First-principles data

With hybrid DFT (HSE06), we obtain for the Co-Be-Al compound CoBe4Al (F-43m, #216) a calculated Eg^dir of 0.97 eV.